DFT results

formula	symmetry	system	theory	remark	result
Ca3O2Se	I4/mmm, No. 139	-	DFT-PBEsol	without LO-TO splitting	highest optical phonon frequency at Γ 414 cm⁻¹
ordered Sn0.5Ge0.5	P6_3mc, No. 186	+0.8% [11-20] uniaxial strain	GFN1-xTB (tight binding)	-	strain energy 0.368 meV/atom; uniaxial stress (tension positive) 0.532 GPa